According to r²SCAN, the (10-1) surface of PbTi2O6 [C2/m] has a surface energy of 0.84 J/m2.
According to r2SCAN+rVV10, the (20-1) face of Sc5AsTe5 [#12] has a surface energy of 0.62 J/m2.
According to r²SCAN, the (11-20) face of NaGeSbTe3 [#156] has a surface energy of 0.33 J/m2.
At the r²SCAN level, the (201) surface of CuMgInTe3 [C2221] shows a surface energy of 0.42 J/m2.
At the r²SCAN level, the (102) face of ZrTi2Sb [#131] shows a surface energy of 1.40 J/m2.
According to r2SCAN+rVV10, the (010) face of CuAlTeSe [#9] has a surface energy of 0.52 J/m2.
According to r²SCAN, the (001) face of K4ThO4 [#12] has a surface energy of 0.17 J/m2.
According to r²SCAN, the (111) face of NiCu3 [#221] (no spin) has a surface energy of 1.73 J/m2.
At the r²SCAN level, the (011) surface of SrIn2Se4 [Fddd] shows a surface energy of 0.33 J/m2.
At the r²SCAN level, the (21-34) face of NaTi8O13 [#148] shows a surface energy of 0.86 J/m2.
At the r2SCAN+rVV10 level, the (01-11) face of Sc2SBr2 [#156] (remark: perhaps lowered by a distortion) shows a surface energy of 0.21 J/m2.
At the r²SCAN level, the (0001) surface of MgGeTeO6 [P312] shows a surface energy of 0.91 J/m2.
At the r²SCAN level, the (210) face of Sr6SnO8 [#225] shows a surface energy of 0.99 J/m2.
According to PBEsol, the (10-10) face of Ni3Be2Si [#164] (no spin) has a surface energy of 2.24 J/m2.
According to r2SCAN+rVV10, the (110) face of CdZn3S4 [#121] has a surface energy of 0.66 J/m2.
At the r²SCAN level, the (100) face of SrIr2GaSi [#129] shows a surface energy of 1.37 J/m2.
At the r²SCAN level, the (02-21) face of Sr6CdZr(BO3)6 [#148] shows a surface energy of 0.96 J/m2.
At the r²SCAN level, the (010) face of YAgIn2 [#63] shows a surface energy of 0.75 J/m2.
At the r2SCAN+rVV10 level, the (001) surface of Ga4GeBi2Te [I-42m] shows a surface energy of 0.68 J/m2.
At the r²SCAN level, the (100) face of Sc12Ni6Si [#204] shows a surface energy of 1.46 J/m2.
At the r²SCAN level, the (10-11) face of MgZn2-type ScFe2 shows a surface energy of 2.08 J/m2.
According to r²SCAN, the (11-4) surface of MgGaF5 [P-1] (remark: perhaps lowered by a distortion) has a surface energy of 0.47 J/m2.
According to r²SCAN, the (20-1) face of Ti3Nb2Mo [#12] has a surface energy of 2.18 J/m2.
According to r²SCAN, the (310) face of Ag3Se4Cl [#5] has a surface energy of 0.16 J/m2.
According to r2SCAN+rVV10, the (100) face of BaBiO(BO3) [#62] has a surface energy of 0.61 J/m2.
According to r²SCAN, the (110) face of rutile GeO2 [#136] has a surface energy of 1.20 J/m2.
At the r2SCAN+rVV10 level, the (10-10) face of Sc3N2S [#194] shows a surface energy of 1.75 J/m2.
According to r2SCAN+rVV10, the (010) face of NbIBr3 [#71] has a surface energy of 0.15 J/m2.
According to r2SCAN+rVV10, the (100) surface of In2GeTe4 [I-4] has a surface energy of 0.29 J/m2.
According to r²SCAN, the (10-11) face of Ti4PN3 [#194] has a surface energy of 1.90 J/m2.
According to r2SCAN+rVV10, the (011) surface of Ba4N2Cl5 [Immm] (remark: may be polar) has a surface energy of 0.41 J/m2.
According to r²SCAN, the (001) surface of CaPrSi3 [P21/m] has a surface energy of 0.90 J/m2.